DFT results

reaction of ZrF4 with N2H4 to form Zr(NH2NH)F3 and HF in the gas phase; ωB97X-D3(BJ); d(Zr–N) of the new bond in the first product: 2.02 Å; Mayer bond order of the new Zr-N bond in the first product: 1.14; q_Hirshfeld(Zr) in product 1: 0.88 e; new H–F bond length in the second product: 0.93 Å; Mayer bond order of the new H-F bond in the second product: 0.97
intermediate in the aqueous cleavage of the Zr-N bond of ZrF3-NHZr(OH)3 (a cluster model of the oxidised surface of a nitride of Zr) by HF, 3 further explicit waters, etchant at 1 mol/L, a path on which the metal first binds the new group; at this point: with the bond whole and a new group other than water on the metal; B3LYP-D4/C-PCM; d(Zr–N) for the bond to the leaving group: 2.290 Å; Zr–O bond distance (new bond): 2.260 Å; angle of the new bond relative to the bond to the leaving group: 93 degrees